Calculated properties

Q: What does r2SCAN+D3(BJ) give for a W-for-Mo substitution (next to 6 S) in MoVS3Te (space group P-6m2) (sublattice concentration 1/6)?
A: The DOS within ~0.4 eV of EF is 0.326 states/eV per atom, the spin polarization near the Fermi level is -26.31 %, the net spin magnetization integrated over the cell is 5.673 Bohr magnetons and the maximum atom-resolved spin moment is 0.969 Bohr magnetons.

Task: estimate the PET-OMat-S (machine-learned potential) result for Sc6PtCu5 (space group Cmmm).
Answer: V/N 17.3 A^3/atom